DFT results

GGA-PBE gives Al$_8$AsP$_3$Sb$_4$ (R3m) (+2% axial strain in the [11$\bar{2}$0] direction) (remark: doubtful: it includes the strain energy of another functional's geometry) an energy relative to the unstrained cell of -0.690 meV/atom.
MACE-MPA-0 (machine-learned potential) gives Mg$_2$SnSiO$_6$ (R3) (+3% axial strain in the [0001] direction) an energy relative to the unstrained cell of 6.298 meV/atom and a uniaxial stress, positive in tension of 6.371 GPa.
MACE-MPA-0 (machine-learned potential) gives In$_2$GaAs$_2$Sb (P$\bar{3}$m1) ((0001) plane strained biaxially by -1.6%) an energy relative to the unstrained cell of 2.635 meV/atom and a mean in-plane stress, positive in tension of -1.130 GPa.
GGA-PBEsol gives GeSn$_2$N$_4$ (P2$_1$/m) (+1.5% axial strain in the [001] direction) an energy relative to the unstrained cell of 1.194 meV/atom and a uniaxial stress, positive in tension of 1.753 GPa.